Task: estimate the transition-state theory on r2SCAN+rVV10 result for the reaction P-O + HCl → P-Cl + H-O of one molecule with one P-O bond in phosphosilicate glass with one P to eight Si (modelled as Si32P4O74) (at one 1.56 Å bond picked as typical, with the attacked P bonded to 4 O, and the leaving O to 1 P and 1 Si at an angle of 144° to the bond) (remark: not checked against measurements; the glass is a bond-switching model; other bonds change too; may be several orders of magnitude too high; the highest of 2 saddles; rough, as the saddle's unstable mode wasn't resolved; a higher saddle may lie on the way; no tunnelling or back reaction).
Answer: log10 of the rate constant in s⁻¹ (once the molecule is beside the bond, 25 °C) -35.5 and log10 of the rate per bond in s⁻¹ (in equilibrium with the gas at 1 bar, 25 °C) -35.7

Q: What does LAK on r2SCAN geometries give for a Ga atom (neighbours O at 1.86, 1.88, 2.01 and 2.14 Å; H at 1.59 Å; nearest metal Ga at 2.86 Å; 1.59 Å from the defect) at an O vacancy holding one H (charge 0; as H on metal; the missing O was bonded to 2 Ga and 1 Zn; nearest metals Ga at 1.9 Å, Ga at 1.9 Å, Zn at 2.0 Å, Ga at 3.6 Å and Ga at 3.6 Å) in amorphous ternary oxide containing gallium and zinc in a mole ratio of 1 to 1 (remark: a learned potential made the glass; it may ionize in a larger cell; this form is never the stable one in HSE06)?
A: The net s spin on the atom (in its PAW sphere) is 0.028 electrons, the net p spin on the atom (in its PAW sphere) is 0.025 electrons and the net d spin on the atom (in its PAW sphere) is 0.003 electrons.

Task: estimate the DFT (r2SCAN) result for an O atom (bonded to 4 In; 3.59 Å from the defect) at an O vacancy holding one H (charge -1; as H on metal; the missing O was bonded to 4 In; nearest metals In at 2.2 Å, In at 2.2 Å, In at 2.2 Å, In at 2.3 Å and In at 3.6 Å) in amorphous InGaZnO_x (In/Ga/Zn molar ratio 10/1/1) (remark: such values missed their lab check; a learned potential made the glass; it may ionize in a larger cell; metals trap two of the electrons, and in HSE06 such forms are almost never as stable as charge +1).
Answer: quadrupole coupling C_Q of ¹⁷O -1.56 MHz and field-gradient asymmetry η 0.65

Task: estimate the RPBE on rescaled rev-vdW-DF2 geometries result for substitutional Ti at the Co site 0.1 Å below the Co/Si-terminated CoSi(100) surface (remark: the same calculation in rev-vdW-DF2 missed its lab check on pure metals).
Answer: segregation energy (from the like site 4.3 Å deep, negative if this site is favored) -1.01 eV

Q: What does RPBE//rev-vdW-DF2 give for Al(C2H5)* on Al-terminated Al3Ti(110) (remark: the same calculation in rev-vdW-DF2 missed its lab check)?
A: The formation energy (against Al(s), CH4(g) and H2(g)) is 1.18 eV.

Q: What does RPBE give for Si2H6 adsorbate on the clean (111) surface of iridium (coverage 0.98 per nm², reacted: split into Si2H2 (on Ir) and 4 × H (on Ir), 4 Si-H bonds opened)?
A: The shortest bond from adsorbate Si to surface Ir is 2.29 Å.

Q: What does DFT (r2SCAN) give for the (N_O + W_In) complex in cubic In2O3 (charge state +2, at the In site coordinated by 6 O at 2.13–2.23 Å) (remark: such values missed their lab check)?
A: The initial-state O 1s binding-energy shift from the perfect crystal (one atom 3.5 Å from the defect's centre, the higher in value of 2 sorts there) is 0.70 eV, the initial-state O 1s binding-energy shift from the perfect crystal (one atom 3.6 Å from the defect's centre) is 0.59 eV, the initial-state O 1s binding-energy shift from the perfect crystal (one atom 3.7 Å from the defect's centre, the lower in value of 2 sorts there) is 0.60 eV, the initial-state O 1s binding-energy shift from the perfect crystal (one atom 3.7 Å from the defect's centre, the higher in value of 2 sorts there) is 0.67 eV and the initial-state O 1s binding-energy shift from the perfect crystal (one atom 3.8 Å from the defect's centre) is 0.59 eV.

Q: What does scalar-relativistic r2SCAN give for the Pd + Xe system (two neutral atoms in free space) (state: lowest found, ratio: interaction energy / unscreened nuclear repulsion energy) (remark: not checked against measurements)?
A: The screening function (1.4 Å apart) is 0.00181, the screening function (1.5 Å apart) is 0.00124, the screening function (1.6 Å apart) is 0.000838, the screening function (1.8 Å apart) is 0.000350, the screening function (2 Å apart) is 0.000111 and the screening function (2.2 Å apart) is 4.51e-06.

Task: estimate the rev-vdW-DF2 result for CH2C(C)C(C)CH2 on the (0001) surface of ruthenium (remark: this method missed its lab check).
Answer: formation energy (against CH4(g) and H2(g)) 5.29 eV

Q: What does r2SCAN+rVV10 give for Ruddlesden-Popper Sr5Ti4O13 ((001) film at +3% biaxial strain, space group Cmc21) (remark: not checked against measurements)?
A: The strain energy relative to the stress-free cell is 360.2 meV per formula unit and the mean in-plane stress (positive if tensile) is 5.9 GPa.

Task: estimate the r2SCAN+rVV10 result for a free-standing (001) film of 6 cation layers cut from polar orthorhombic (Pca21) HfO2 (polar axis c, with 1 × (F⁻ added on the positive face and O replaced by F on the negative face) per 26 Å² cell) (remark: not checked against measurements; rough).
Answer: energy of a triplet state above the singlet 4.7 eV

Task: estimate the r2SCAN+rVV10 result for EtSH adsorbed on θ-TaN(0001), with a full layer of NH in the places of the next N (adsorbed without dissociation, 1.12/nm²) (remark: an idealized termination).
Answer: net Bader charge on the adsorbate -0.02 e and work function change on adsorption 0.33 eV

Task: estimate the DFT-PBEsol result for H on O's site in a stack of amorphous HfO2 between Pt(111) electrodes (1.9 Å from the electrode's outer plane at interface 1, at a site bonded to 2 Hf + 1 Pt, 9.9×10¹³ per cm²) (remark: one site in one model; the defect moves or rebonds away from this site; includes a wider rearrangement of the stack; only its sign was checked against measurements).
Answer: shift of the electron barrier (positive if the effective work function rises) -0.20 eV

Q: What does DFT (r2SCAN) give for an O atom (bonded to 2 Ga and 1 Zn; 3.13 Å from the defect) at an O vacancy holding one H (charge +1; as H on metal; the missing O was bonded to 2 Ga and 1 Zn; nearest metals Ga at 1.8 Å, Zn at 2.0 Å, Ga at 2.5 Å, Zn at 3.1 Å and Ga at 3.3 Å) in amorphous ternary oxide containing gallium and zinc in a mole ratio of 2 to 1 (remark: such values missed their lab check; a learned potential made the glass)?
A: The quadrupole coupling C_Q of ¹⁷O is 5.28 MHz and the field-gradient asymmetry η is 0.19.

Q: What does DFT-PBEsol give for the band of the Ge-N stretch of N bonded to two C and Ge (mixed with the skeletal bend at N bonded to two C and Ge; one mode per cell) at the reacting site after the step Ge-H* + SiMe3(NMe2) → Ge-NMe2* + SiHMe3 on Ge(100)-(2×1) with the dangling bond of each dimer atom saturated by H (cell area 1.3 nm²) (remark: not checked against measurements; the product may have lower forms)?
A: The infrared intensity (per cell, field normal to the surface) is 6.6 km/mol.

Task: estimate the r2SCAN+rVV10 result for h-BN-like ZnO with 33.3% Be substitution on the cation sublattice, layers constrained to be planar (stress-free, Zn32Be16O48 SQS supercell, one configuration).
Answer: mean Bader charge of Zn 1.31 e, mean Bader charge of Be 1.76 e and mean Bader charge of O -1.46 e